First-principles data

gaseous aluminium triiodide (AlI3), Al atom (bonded to 3 I), isolated molecular species by all-electron r²SCAN ΔSCF on r²SCAN+rVV10 geometries (remark: its lab check passed, but lacked some of these elements) => Al 2p3/2 CLS relative to Al coordinated to 3 Cl in an isolated AlCl3 molecule -0.92 eV